First-principles data

Crystal & Space group & System & measured & Theory & Remark & Result \\
\hline
SnC (tin monocarbide) & P3m1 & biaxially strained by +0.8% in the (0001) plane & - & GGA-PBEsol & - & volume 16.1 Å³ per atom \\
La6AsP3Se2 & C2 & biaxially strained by +2.4% in the (100) plane & - & r2SCAN meta-GGA & - & lattice constant a 7.342 Å; lattice constant b 13.28 Å; lattice constant c 7.640 Å; density 5.512 g/cm³; mean distance to the nearest neighbour 3.026 Å; shortest distance from La to its first shell of neighbours 3.002 Å \\
Cu3Au-type TiIr3 & - & - & - & CHGNet 0.3.0 (machine-learned potential) & without LO-TO splitting & highest zone-center phonon frequency 131 cm⁻¹ \\
MnS2 (manganese disulphide) & P-3m1 & - & MnS2 (pyrite, Pa-3): ordered moment = 5 μB (for Mn) & BEEF-vdW & - & largest spin moment on one atom 2.985 μB \\
Ga2Al2PBi3 & Amm2 & - & - & r2SCAN+D4 & - & volume 28.5 Å³ per atom \\
MgH4O2Br2 & C2/m & at the lattice parameters of MgH4O2I2 & - & r2SCAN+D3(BJ) & - & lowest optical phonon at the zone centre (negative if imaginary) 28.13 cm⁻¹; mean electronic relative permittivity 2.320; long-wavelength refractive index (mean over directions) 1.523 \\
RbCo2P2 & I4/mmm & - & - & BLYP & - & formation energy -0.59 eV per atom \\
NaGaIn2Cl6 & R-3 & - & - & rev-vdW-DF2 & - & volume 25.6 Å³ per atom \\
CaAgSeCl & R-3m & biaxially strained by +1.5% in the (0001) plane & - & revPBE0 & - & theoretical band gap 3.37 eV \\
Ge7Si3 & R3m & - & - & MACE-MPA-0 (machine-learned potential) & - & shear modulus (Hill average) 42.93 GPa; Young's modulus (Hill average) 108.4 GPa; elastic constant C11 141.9 GPa; elastic constant C12 47.21 GPa; elastic constant C13 39.53 GPa; elastic constant C33 147.1 GPa \\
La5YCl6 & Cm & - & - & rVV10 & - & density of states within about 0.4 eV of the Fermi level 0.939 states/eV per atom; shear modulus (Hill average) 9.60 GPa; Young's modulus (Hill average) 25.35 GPa; highest zone-centre vibration of the computed cell 241.1 cm⁻¹; energy of mixing from YCl and LaCl in the R-3m structure -13.74 meV/atom; Poisson's ratio (Hill average) 0.320 \\
Ba2Sr2P2O & I4/mmm & - & - & HSE06 hybrid DFT & - & theoretical band gap 1.25 eV \\
CaLaNi & I4mm & - & - & HSE06 hybrid DFT & doubtful: it includes the strain energy of another functional's geometry & formation energy -0.08 eV per atom \\
Ga2B2AsP3 & Pm & - & - & DFT-LDA & - & formation energy -0.19 eV per atom \\
Ir2GeSb & Pmc2_1 & - & - & PET-OMAD-S (machine-learned potential) & - & volume 17.1 Å³ per atom \\
Y2SiGe & Amm2 & - & - & HSEsol & - & theoretical band gap 0.00 eV \\
Ta2WSi2 & P4/mbm & - & - & r2SCAN+SOC & - & theoretical band gap 0.00 eV \\
Ti2HfSb & P4/mmm & at the lattice parameters of Ti2NbSb & - & r2SCAN meta-GGA & - & resistivity at 300 K 59.6 μΩ cm \\
IrSbP & P2_1/c & - & - & GGA-PBEsol & - & bulk modulus 168 GPa \\
Na3TeF & Pm-3m & - & - & PET-OMAD-S (machine-learned potential) & - & volume 20.4 Å³ per atom \\
Cd2TiO4 & C2/m & - & - & HSE06 hybrid DFT & - & theoretical smallest direct gap 3.493 eV \\
Al6N5P & P31m & biaxially strained by +2.4% in the (0001) plane & - & LAK & - & energy relative to the unstrained cell 16.33 meV/atom; mean in-plane stress, positive in tension 8.953 GPa \\
Y3Fe2Cd & P4/mmm & - & - & GGA-PBEsol & - & density of states within about 0.2 eV of the Fermi level 1.419 states/eV per atom; spin polarisation near the Fermi level -57.73 %; shear modulus (Hill average) 25.92 GPa; Young's modulus (Hill average) 68.65 GPa; elastic constant C11 99.90 GPa; elastic constant C12 42.46 GPa \\
chalcopyrite cadmium tin diarsenide & - & biaxially strained by +1.6% in the (110) plane & - & N12 & - & volume 28.6 Å³ per atom \\
MoNi2Ga & P4/mmm & at the lattice parameters of MoNi2Al & - & BEEF-vdW & - & density of states within about 0.2 eV of the Fermi level 0.890 states/eV per atom \\
TiSi2C3 & P3m1 & at the lattice parameters of TaSi2C3 & - & MS1 & - & theoretical band gap 1.33 eV \\
YInO3 & Pnma & +3% biaxial strain in the (001) plane & - & DSH+SOC & - & theoretical smallest direct gap 5.112 eV \\
NbWS4 & P2/m & - & - & r2SCAN+D3(BJ) & - & density 5.963 g/cm³; mean distance to the nearest neighbour 2.430 Å; mean distance from Nb to its 6 nearest neighbours 2.462 Å; mean distance from W to its 6 nearest neighbours 2.424 Å \\
PbSi2Ge3 & P3m1 & - & - & HSE06 hybrid DFT & - & lowest optical phonon at the zone centre (negative if imaginary) 26.79 cm⁻¹ \\
Ag2B & Fm-3m & - & - & mBEEF & - & density of states within about 0.4 eV of the Fermi level 0.383 states/eV per atom \\
KHI2 & I4/mcm & - & - & PBEsol+D3(BJ) & - & elastic constant C13 8.41 GPa; elastic constant C33 16.95 GPa; elastic constant C44 4.46 GPa; Poisson's ratio (Hill average) 0.290; longitudinal speed of sound in a polycrystal 2.490 km/s; transverse speed of sound in a polycrystal 1.355 km/s \\
CaIrCuSi2 & I-4m2 & - & - & r2SCAN meta-GGA & - & volume 16.4 Å³ per atom \\